Q: What does r²SCAN give for a (112)-oriented surface of copper beryllium tin sulfide Cu$_{2}$BeSnS$_{4}$ (I$\bar{4}$2m) (remark: may be polar)?
A: The surface energy is 0.51 J/m2.

Q: What does r²SCAN+rVV10 give for monoclinic NbTe$_{2}$?
A: The exfoliation energy is 28.8 meV/Å² and the exfoliation energy without the dispersion term is 10.02 meV/Å².

Task: estimate the r²SCAN result for Eu2IrH4 (I4/mmm).
Answer: formation energy -0.68 eV/atom

Task: estimate the PBEsol result for the tantalum vanadium silicide Ta$_{2}$V$_{3}$Si (P6$_{3}$/mmc).
Answer: formation energy -0.37 eV/atom

Q: What does r²SCANh give for the copper indium selenide CuIn$_{3}$Se$_{5}$ (P1) (elements: metals)?
A: The energy of the cheapest swap of two unlike atoms is 0.64 eV.

Q: What does PBEsol give for FeZr23N12 (Pmm2)?
A: The formation energy is -1.30 eV/atom.

Q: What does r²SCAN give for the Np-Rh compound NpRh$_{3}$ (Pm$\bar{3}$m)?
A: The net magnetic moment is 0.00 μB/atom.

Q: What does r²SCAN give for a (107)-oriented surface of Re-Al compound Re$_{2}$Al (I4/mmm)?
A: The work function is 4.27 eV.

Task: estimate the r²SCAN+rVV10 result for a (110)-oriented surface of α-MoSi$_{2}$.
Answer: work function 4.17 eV
When MoSi2 (I4/mmm) is measured, the work function is 4.73 eV.

Task: estimate the r²SCAN result for the Ir-Pt compound Ir$_{2}$Pt (P$\bar{3}$m1).
Answer: shear modulus 164 GPa and Young's modulus 423 GPa

Q: What does PBEsol give for the (0001) surface of HfNi6Si4 (R-3m) (no spin)?
A: The surface energy is 2.12 J/m2.

Q: What does band alignment (HSE06, as a correction to r²SCAN) give for the (001) surface of monoclinic InVO4 (C2/m) (against: SiC) (remark: from the mean of two faces 0.8 eV apart)?
A: The barrier for electrons from cubic SiC by HSE06 is 0.14 eV, the barrier for holes from cubic SiC by HSE06 is 2.31 eV and the limiting barrier from cubic SiC by HSE06 is 0.14 eV.

Task: estimate the r²SCAN result for Ag$_{23}$F$_{8}$KS$_{8}$ (P1).
Answer: volume 18.2 Å³/atom

Task: estimate the r²SCAN result for a (100)-oriented surface of Li-Sr-Pd compound LiSr$_{3}$Pd (Pnma).
Answer: surface energy 0.37 J/m2

Task: estimate the r²SCAN result for AlSiTe (R$\bar{3}$m).
Answer: formation energy -0.31 eV/atom

Q: What does r²SCAN give for the (20-21) surface of SrPd2Pt3 (P6/mmm)?
A: The work function is 4.11 eV.